{"formula": "ordered Hg0.25Cd0.75Te", "sg": "P-43m, no. 215", "xc": "r²SCAN+rVV10", "ΔHf [eV/atom]": -0.4}
{"formula": "Fr2SrF4", "sg": "Pbam, no. 55", "case": "(210) surface plane", "xc": "r²SCAN+rVV10", "surface energy [J m⁻²]": 0.4}
{"formula": "CuZnGeO4", "sg": "C2221, no. 20", "xc": "HSE06", "remark": "the magnetic order is undecided", "maximum local magnetic moment [Bohr magnetons]": 0.76, "magnetisation μ0M [T]": 0.16, "min(E_non-FM) − EFM [meV per magnetic atom]": 0.0}
{"formula": "Be2GaAlSbAsTe2", "sg": "P21, no. 4", "xc": "r²SCAN+rVV10", "volume [A^3/atom]": 24}